Simulation summary

La₂PdRu (Fm-3m, No. 225), (110) surface, 12.6 Å film
functional: HSE
vacuum work function: 3.02 eV

CoCr₂ (I4/mmm, No. 139)
functional: r²SCAN
near-Fermi-level density of states (DOS, window half-width ≈ 0.4 eV): 0.799 states/eV per atom

CsNiF3 (R3m), Co substituting for Ni (site 1 of 2), 1 in 6
functional: HSE
computed largest eigenvalue gap in the neighborhood of the Fermi level: 4.874 eV
computed energy of the lowest unoccupied state relative to the highest occupied state: 4.874 eV
net spin magnetization integrated over the cell: 5 Bohr magnetons
largest atomic spin magnetic moment: 2.719 Bohr magnetons

Hf₄N₂SZn (P-6m2, No. 187), neutral sulfur monovacancy (VS), 32-atom cell
functional: GGA-PBEsol
near-Fermi-level density of states (DOS, window half-width ≈ 0.4 eV): 0.340 states/eV per atom